[HSE06] ScZrSnC (space group P-6m2): calculated energy gap = 0.0 eV
[GGA-PBEsol] ScZr4N5 (space group I4/m), (110) surface, 20.3 Å film: calculated energy gap = 0.0 eV
[HSE06] InGa4PAs4 (space group R3m), (11-20) surface, 6.0 Å film: calculated energy gap = 0.9 eV
[BLYP] SnCsSb (110) (space group C2/m, monoclinic), 8.4-Å-thick slab: calculated energy gap = 0.4 eV